Simulation summary

monoclinic Au5In2 (C2/c, #15), (001) surface plane, 15.0 Å film by r²SCAN => mean density of states in a window of roughly ±0.2 eV centred on EF 0.315 states/eV per atom
rhombohedral Ta2Nb2V3C7 (R-3m, #166), Si_C (next to 6 V), 14.3% Si by GGA-PBEsol => mean density of states in a window of roughly ±0.4 eV centred on EF 0.556 states/eV per atom
tetragonal In2GaTe3 (I4/mmm, #139), (110) surface plane, 12.1 Å film by r²SCAN => mean NN distance 2.954 Å, slab thickness between the outermost nuclei 9.823 Å, minimum interatomic distance 2.791 Å
tetragonal NbMo7 (P4/mmm, #123), vanadium-on-Nb substitution, 1 in 4 by GGA-PBEsol => substitutional energy -0.02 eV
monoclinic Cd3Zn3S2TeSe3 (Pm, #6) by r²SCAN => formation enthalpy -0.76 eV per atom
chalcopyrite zinc tin antimonide, vanadium-on-Sn substitution, 10% V by Hartree-Fock => maximum spin magnetic moment on a single atom 2.204 μB
tetragonal CuAl4 (I4/mmm, #139), Ge_Al (next to 8 Al and 4 Cu), 25% Ge by r²SCAN+D3(BJ) => mean density of states in a window of roughly ±0.4 eV centred on EF 0.367 states/eV per atom
cubic LaScZn4 (F-43m, #216), Zr_Sc, 1 in 4 by vdW-DF2 => mean density of states in a window of roughly ±0.4 eV centred on EF 0.722 states/eV per atom
Ba2Ag, (100) film, about 12 Å thick by HSE => electron work function 2.63 eV
Ag2Al (P21/m), (010) surface, 6.0 Å film by HISS => electron work function 4.13 eV
orthorhombic ZrSnS3Se (Pmn21, #31), Ga_Sn, 1 in 4 by SevenNet-0 (machine-learned potential) (remark: doubtful: it includes the strain energy of another functional's geometry) => substitutional energy 0.16 eV
hexagonal ScInAl (P-6m2, #187), (11-20) surface plane, 13.9 Å film by GGA-PBEsol => mean density of states in a window of roughly ±0.2 eV centred on EF 0.515 states/eV per atom
Pd4Au3Sn2 (C2/m), (010) surface, 6.2 Å film by r²SCAN (remark: doubtful) => mean density of states in a window of roughly ±0.2 eV centred on EF 0.333 states/eV per atom
tetragonal MoFe2Pt3 (P4/mmm, #123) by PBEsol+DMFT => highest long-lived on-site d-electron moment in the paramagnetic (PM) phase 2.653 μB, maximum instantaneous local moment of a d shell 2.854 μB
FeCoSi, (010) film, about 7 Å thick, with Rh for the outermost Co by r²SCAN (remark: doubtful) => mean density of states in a window of roughly ±0.2 eV centred on EF 0.421 states/eV per atom, degree of spin polarisation around EF -37.33 %, maximum spin magnetic moment on a single atom 2.980 μB
tetragonal NbPd7 (I4/mmm, #139) by PET-MAD-S 1.6 (machine-learned potential) => elastic tensor component C44 83.73 GPa, Poisson's ratio (Hill) 0.337, longitudinal sound velocity vl (polycrystalline) 4.745 km s⁻¹, transverse acoustic velocity vT in polycrystalline form 2.355 km s⁻¹, θD from the mean sound velocity 317.8 K
trigonal Ni2AgAl3 (P3m1, #156), (11-20) surface plane, 5.6 Å film by GGA-PBEsol (remark: doubtful) => mean density of states in a window of roughly ±0.2 eV centred on EF 0.712 states/eV per atom
rhombohedral HfNb3O6 (R-3, #148) by HSE => cell parameter a 8.136 Å, cell length c 14.51 Å
Ba2VO4 (I4/mmm) by vdW-DF-cx => mean density of states in a window of roughly ±0.2 eV centred on EF 0.558 states/eV per atom, degree of spin polarisation around EF 85.51 %, maximum spin magnetic moment on a single atom 0.709 μB
W5Mo4, (100) film, about 9 Å thick, with Co for the outermost W by HSE => mean density of states in a window of roughly ±0.2 eV centred on EF 0.677 states/eV per atom
monoclinic Cd5S3Se2 (C2, #5) by AK13 => calculated largest gap near EF 2.422 eV, calculated E_gap (HOMO-LUMO) 2.422 eV
cubic MgScZnIn (F-43m, #216) by PET-OMat-S (machine-learned potential) (remark: without LO-TO splitting) => highest phonon wavenumber at q = 0 (without LO–TO splitting) 201 cm-1
InGa4PAs4 (R3m) by r²SCAN+D3(BJ)-ATM (remark: doubtful: it includes the strain energy of another functional's geometry) => formation enthalpy -0.41 eV per atom
monoclinic YCuSTe (P21/c, #14) by PET-MAD-S 1.6+D3(BJ) (machine-learned potential) => bulk modulus B 71 GPa